Computed values

Task: estimate the DFT-LDA result for CsMg4PAs2 (space group P4/mmm).
Answer: formation energy -0.69 eV per atom

Q: What does GW (G0W0@r2SCAN) give for Rb2InBiBr6 (space group Fm-3m)?
A: The computed band gap is 1.63 eV.

Q: What does TPSSh give for AuIn3As2S2 (space group P-4m2) (on the lattice of AgIn3As2S2) (remark: doubtful: the run may have ended in a false, metastable or unconverged electronic or spin state)?
A: The computed smallest direct gap is 0.290 eV.

Task: estimate the SCAN+rVV10 result for Cs2NaNF6 (space group Fm-3m) (at 3 GPa).
Answer: hole mass (harmonic mean over directions) 7.010 m_e